First-principles data

rhombohedral ordered GeS0.2Se0.6Te0.2 (R3m) / PET-OMAD-S (machine-learned potential) / elastic constant C44 36.69 GPa / Poisson's ratio (Hill average) 0.256 / longitudinal speed of sound in a polycrystal 3.693 km/s / transverse speed of sound in a polycrystal 2.115 km/s / elastic Debye temperature 248.6 K
tetragonal ordered Zr0.5Ti0.5NiGe2 (P4mm) / MACE-MPA-0 (machine-learned potential) / elastic constant C44 84.05 GPa / Poisson's ratio (Hill average) 0.261 / longitudinal speed of sound in a polycrystal 5.345 km/s / transverse speed of sound in a polycrystal 3.038 km/s / elastic Debye temperature 402.0 K
tetragonal YRh3P (I4mm) / PET-OMAD-S (machine-learned potential) / elastic constant C44 56.95 GPa / Poisson's ratio (Hill average) 0.346 / longitudinal speed of sound in a polycrystal 5.352 km/s / transverse speed of sound in a polycrystal 2.595 km/s / elastic Debye temperature 344.8 K
Ti3W5 (I-4m2) / PET-OMAD-S (machine-learned potential) / elastic constant C44 59.84 GPa / Poisson's ratio (Hill average) 0.370 / longitudinal speed of sound in a polycrystal 4.534 km/s / transverse speed of sound in a polycrystal 2.061 km/s / elastic Debye temperature 276.8 K
rhombohedral ordered BeS0.2Se0.8 (R3m) / SevenNet-l3i5+D3(BJ) (machine-learned potential) / elastic constant C44 37.22 GPa / Poisson's ratio (Hill average) 0.294 / longitudinal speed of sound in a polycrystal 5.955 km/s / transverse speed of sound in a polycrystal 3.217 km/s / elastic Debye temperature 422.8 K
tetragonal Ti5ZnAl4 (P4/mmm) / PET-MAD-S 1.6 (machine-learned potential) / elastic constant C44 108.5 GPa / Poisson's ratio (Hill average) 0.256 / longitudinal speed of sound in a polycrystal 6.789 km/s / transverse speed of sound in a polycrystal 3.888 km/s / elastic Debye temperature 511.6 K
tetragonal K2GeMoN4 (I-4) / MACE-MPA-0 (machine-learned potential) / elastic constant C44 16.35 GPa / Poisson's ratio (Hill average) 0.344 / longitudinal speed of sound in a polycrystal 4.610 km/s / transverse speed of sound in a polycrystal 2.246 km/s / elastic Debye temperature 290.2 K
Zr3In3Al2 (P-62m) / SevenNet-l3i5 (machine-learned potential) (remark: doubtful: it relaxed to a cell whose proportions differ from the given one's by over 8%) / elastic constant C44 48.50 GPa / Poisson's ratio (Hill average) 0.339 / longitudinal speed of sound in a polycrystal 4.499 km/s / transverse speed of sound in a polycrystal 2.219 km/s / elastic Debye temperature 268.5 K
hexagonal RbBaBi (P63/mmc) / MACE-MPA-0 (machine-learned potential) / elastic constant C44 14.12 GPa / Poisson's ratio (Hill average) 0.264 / longitudinal speed of sound in a polycrystal 2.554 km/s / transverse speed of sound in a polycrystal 1.447 km/s / elastic Debye temperature 136.4 K
tetragonal ordered NaMgP0.5Sb0.5 (P4mm) / PET-MAD-S 1.6 (machine-learned potential) / elastic constant C44 5.14 GPa / Poisson's ratio (Hill average) 0.268 / longitudinal speed of sound in a polycrystal 3.892 km/s / transverse speed of sound in a polycrystal 2.191 km/s / elastic Debye temperature 250.9 K
Sr2CaSbBr2Cl (P4/mmm) / PET-OMAD-S (machine-learned potential) / elastic constant C44 11.85 GPa / highest zone-centre vibration of the computed cell 194.2 cm⁻¹ / Poisson's ratio (Hill average) 0.254 / longitudinal speed of sound in a polycrystal 3.869 km/s / transverse speed of sound in a polycrystal 2.221 km/s / elastic Debye temperature 226.4 K
cubic LiLaPtSn (F-43m) / PBEsol / elastic constant C44 41.92 GPa / Poisson's ratio (Hill average) 0.307 / longitudinal speed of sound in a polycrystal 3.949 km/s / transverse speed of sound in a polycrystal 2.086 km/s / elastic Debye temperature 254.6 K
tetragonal HfTi2Zn (P4/mmm) / PET-MAD-S 1.6 (machine-learned potential) / elastic constant C44 47.16 GPa / Poisson's ratio (Hill average) 0.374 / longitudinal speed of sound in a polycrystal 4.170 km/s / transverse speed of sound in a polycrystal 1.872 km/s / elastic Debye temperature 243.0 K
tetragonal MoAl2Cu (P4/mmm) / EAM (force field) (remark: doubtful: it relaxed to a cell whose proportions differ from the given one's by over 8%) / elastic constant C44 47.52 GPa / Poisson's ratio (Hill average) 0.364 / longitudinal speed of sound in a polycrystal 5.196 km/s / transverse speed of sound in a polycrystal 2.405 km/s / elastic Debye temperature 319.8 K
hexagonal AuRhO2 (P63/mmc) / SevenNet-l3i5 (machine-learned potential) / elastic constant C44 30.98 GPa / Poisson's ratio (Hill average) 0.390 / longitudinal speed of sound in a polycrystal 4.544 km/s / transverse speed of sound in a polycrystal 1.927 km/s / elastic Debye temperature 273.9 K
cubic LaYCuZn (F-43m) / SOGGA / elastic constant C44 34.73 GPa / Poisson's ratio (Hill average) 0.304 / longitudinal speed of sound in a polycrystal 3.881 km/s / transverse speed of sound in a polycrystal 2.058 km/s / elastic Debye temperature 242.5 K
Ru2GaAl (P4/mmm) / MACE-MPA-0 (machine-learned potential) / elastic constant C44 104.1 GPa / Poisson's ratio (Hill average) 0.268 / longitudinal speed of sound in a polycrystal 6.092 km/s / transverse speed of sound in a polycrystal 3.431 km/s / elastic Debye temperature 473.6 K
trigonal Zr2PdCu3Al2 (P3m1) / MACE-MPA-0 (machine-learned potential) / elastic constant C44 57.42 GPa / Poisson's ratio (Hill average) 0.305 / longitudinal speed of sound in a polycrystal 5.499 km/s / transverse speed of sound in a polycrystal 2.910 km/s / elastic Debye temperature 383.5 K
tetragonal AlW2Mo5 (I4/mmm) / PET-OMat-S (machine-learned potential) / elastic constant C44 93.74 GPa / Poisson's ratio (Hill average) 0.324 / longitudinal speed of sound in a polycrystal 5.555 km/s / transverse speed of sound in a polycrystal 2.832 km/s / elastic Debye temperature 376.8 K
trigonal LaMn2O6 (P-31m) / SevenNet-0 (machine-learned potential) / elastic constant C44 42.52 GPa / Poisson's ratio (Hill average) 0.339 / longitudinal speed of sound in a polycrystal 5.938 km/s / transverse speed of sound in a polycrystal 2.934 km/s / elastic Debye temperature 421.2 K
trigonal CaOsRuO6 (P312) / MACE-MPA-0 (machine-learned potential) / elastic constant C44 23.53 GPa / Poisson's ratio (Hill average) 0.313 / longitudinal speed of sound in a polycrystal 4.332 km/s / transverse speed of sound in a polycrystal 2.260 km/s / elastic Debye temperature 317.7 K
trigonal Fe3PtNi2 (P3m1) / EAM (force field) / elastic constant C44 41.12 GPa / Poisson's ratio (Hill average) 0.364 / longitudinal speed of sound in a polycrystal 4.310 km/s / transverse speed of sound in a polycrystal 1.990 km/s / elastic Debye temperature 293.6 K
CaPbTe2 (P4/mmm) / PET-MAD-S 1.6 (machine-learned potential) / elastic constant C44 14.17 GPa / Poisson's ratio (Hill average) 0.261 / longitudinal speed of sound in a polycrystal 3.398 km/s / transverse speed of sound in a polycrystal 1.933 km/s / elastic Debye temperature 197.9 K
tetragonal CuZnHgBTe4 (I-4) / MACE-MPA-0 (machine-learned potential) / elastic constant C44 26.33 GPa / Poisson's ratio (Hill average) 0.315 / longitudinal speed of sound in a polycrystal 3.351 km/s / transverse speed of sound in a polycrystal 1.741 km/s / elastic Debye temperature 192.1 K
tetragonal MnCo5As (P4/mmm) / r2SCAN (remark: doubtful: it relaxed to a cell whose proportions differ from the given one's by over 8%) / elastic constant C44 72.94 GPa / largest spin moment on one atom 3.534 μB
tetragonal RbLi2F3 (I4/mmm) / PET-MAD-S 1.6 (machine-learned potential) / elastic constant C44 20.96 GPa / Poisson's ratio (Hill average) 0.317
trigonal YAgS2 (P-3m1) / PET-OMAD-S+D3(BJ) (machine-learned potential) / elastic constant C44 16.55 GPa / Poisson's ratio (Hill average) 0.347
rhombohedral Ga2Al2BP5 (R3m) / PET-OMAD-S (machine-learned potential) / elastic constant C44 43.17 GPa / Poisson's ratio (Hill average) 0.271 / Vickers hardness (empirical estimate) 7.275 GPa / longitudinal speed of sound in a polycrystal 6.895 km/s / transverse speed of sound in a polycrystal 3.863 km/s / elastic Debye temperature 484.2 K
Ta2WRh (Fm-3m) / vdW-DF-cx / elastic constant C44 109.8 GPa / Poisson's ratio (Hill average) 0.327 / longitudinal speed of sound in a polycrystal 4.909 km/s / transverse speed of sound in a polycrystal 2.489 km/s / elastic Debye temperature 328.1 K
tetragonal V2MoCu (P4/mmm) / MACE-MPA-0 (machine-learned potential) / elastic constant C44 95.31 GPa / Poisson's ratio (Hill average) 0.332 / longitudinal speed of sound in a polycrystal 5.838 km/s / transverse speed of sound in a polycrystal 2.926 km/s / elastic Debye temperature 410.9 K
rhombohedral Ti3N (R-3c) / GFN1-xTB (tight binding) / elastic constant C44 68.73 GPa / Poisson's ratio (Hill average) 0.339 / longitudinal speed of sound in a polycrystal 7.564 km/s / transverse speed of sound in a polycrystal 3.737 km/s / elastic Debye temperature 522.0 K
rhombohedral Ta3Mo2 (R-3m) / SevenNet-0 (machine-learned potential) / elastic constant C44 33.41 GPa / Poisson's ratio (Hill average) 0.429 / longitudinal speed of sound in a polycrystal 4.413 km/s / transverse speed of sound in a polycrystal 1.559 km/s / elastic Debye temperature 204.2 K